Calculated properties

Crystal & Space group & Case & Functional & Remark & Result \\
\hline
AlGaIn2N4 & I-4, no. 82 & cadmium substitutional on indium (site 1 of 2), x_Cd = 12.5% & SCAN & - & cell spin magnetic moment 1 μ_B; maximum local spin moment 0.166 μ_B \\
ordered In0.4Al0.6P & Cm, no. 8 & neutral vacancy on the aluminum sublattice (site 2 of 3), 30-atom host supercell & DFT-LDA & doubtful: the moment doesn't fit the electron count, so bands are partly filled on this k-mesh & cell spin magnetic moment 1.374 μ_B; maximum local spin moment 0.166 μ_B \\
ScGa2AlN4 & Pm & Pb substituting for Sc, 1 in 4 & vdW-DF-C09 & - & cell spin magnetic moment 0.926 μ_B; maximum local spin moment 0.204 μ_B \\
ordered Ga0.4Al0.6N & R3m, no. 160 & neutral nitrogen interstitial, 40-atom host supercell & DFT (PBEsol) & - & cell spin magnetic moment 1 μ_B; maximum local spin moment 0.369 μ_B \\
CaF2 & Fm-3m, no. 225 & bismuth substitutional on calcium, 1 out of 16 & PBEsol+D3(BJ) & - & cell spin magnetic moment 1 μ_B; maximum local spin moment 0.470 μ_B \\
Cu2MgO4 & I41/amd, no. 141 & neutral fluorine in an interstitial position, 28-atom host supercell & r²SCAN+D3(BJ) & - & cell spin magnetic moment 1 μ_B; maximum local spin moment 0.509 μ_B \\
SrMnF5 & C2/c & Br substituting for F (site 1 of 3), 1 in 20 & GAM & not the ground state & cell spin magnetic moment 16 μ_B; maximum local spin moment 3.818 μ_B \\
SiGe & P63mc & Mn substituting for Si (site 1 of 3), 1 in 18 & r2SCAN meta-GGA & doubtful: the moment doesn't fit the electron count, so bands are partly filled on this k-mesh & cell spin magnetic moment 3.445 μ_B; maximum local spin moment 3.731 μ_B \\
CrOF3 & P41, no. 76 & neutral vacancy on the oxygen sublattice, 40-atom host supercell & DFT-LDA & - & cell spin magnetic moment 10 μ_B; maximum local spin moment 2.662 μ_B \\
monazite-type BiPO4 & - & germanium substitutional on phosphorus, 1 out of 4 & TASK & - & cell spin magnetic moment 0.995 μ_B; maximum local spin moment 0.174 μ_B \\
GaZnMn2 & P4/mmm, no. 123 & neutral antisite gallium on the manganese sublattice, 32-atom host supercell & r2SCAN meta-GGA & doubtful & cell spin magnetic moment 48.34 μ_B \\
12R-Mn3CeBa4O12 & - & phosphorus substitutional on oxygen (6-fold site), 1 out of 36 & TASK & not the ground state & cell spin magnetic moment 27.98 μ_B; maximum local spin moment 3.072 μ_B \\
La2S2Po & P-3m1 & Bi substituting for Po, 16.7% Bi & SOGGA & doubtful: the moment doesn't fit the electron count, so bands are partly filled on this k-mesh & cell spin magnetic moment 0.540 μ_B; maximum local spin moment 0.135 μ_B \\
Hf3SnO8 & P2 & Bi substituting for Hf (site 1 of 3), 1 in 6 & DFT (PBEsol) & doubtful: the moment doesn't fit the electron count, so bands are partly filled on this k-mesh & cell spin magnetic moment 0.683 μ_B; maximum local spin moment 0.100 μ_B \\
In2GaAl3P6 & P3m1 & Pb substituting for In (site 1 of 2), 1 in 6 & r2SCAN meta-GGA & doubtful & cell spin magnetic moment 0.125 μ_B; maximum local spin moment 0.017 μ_B \\
SiO2 & R-3 & Ga substituting for Si, 1 in 12 & r²SCAN+rVV10 & - & cell spin magnetic moment 1 μ_B; maximum local spin moment 0.415 μ_B \\
SnPd5Se2 & - & manganese substitutional on palladium (10-fold site) in a sheet, 1 out of 20 & HISS & doubtful & cell spin magnetic moment 3 μ_B \\
LiH3N3C3O3Cl & R3m, no. 160 & selenium substitutional on chlorine, 1 out of 4 & r²SCAN+D3(BJ) & doubtful: it relaxed to a cell whose proportions differ from the given one's by over 8% & cell spin magnetic moment 1 μ_B; maximum local spin moment 0.429 μ_B \\
NbLaMg2N4 & Pmn21, no. 31 & sulfur substitutional on nitrogen (site 3 of 3), 1 out of 16 & r2SCAN meta-GGA & - & cell spin magnetic moment 1 μ_B; maximum local spin moment 0.233 μ_B \\
Ga3InTeSe3 & P3m1, no. 156 & neutral antisite indium on the tellurium sublattice, 32-atom host supercell & r²SCAN+D3(BJ) & doubtful: the moment doesn't fit the electron count, so bands are partly filled on this k-mesh & cell spin magnetic moment 0.778 μ_B; maximum local spin moment 0.117 μ_B \\
NiPSe3 & C2/m, no. 12 & germanium substitutional on phosphorus, 1 out of 6 & r²SCAN+rVV10 & not the ground state & cell spin magnetic moment 11 μ_B; maximum local spin moment 1.300 μ_B \\
Pb2AgLiCl6 & R3, no. 146 & neutral antisite silver on the lead sublattice (site 1 of 2), 40-atom host supercell & r2SCAN meta-GGA & - & cell spin magnetic moment 1 μ_B; maximum local spin moment 0.136 μ_B \\
Cr3InMg2S8 & R-3m, no. 166 & vanadium substitutional on chromium, 1 out of 6 & DFT (PBEsol) & not the ground state & cell spin magnetic moment 17 μ_B; maximum local spin moment 2.795 μ_B \\
Co5Ir & P-62m, no. 189 & zinc substitutional on cobalt (next to 9 Co and 3 Ir), 1 out of 30 & N12 & doubtful & cell spin magnetic moment 47.4 μ_B \\